DFT results

| Compound | Space group | Functional | Average interlayer spacing [angstrom] |
|---|---|---|---|
| MoReS4 | Pm | PBE+D3(BJ) | 6.005 |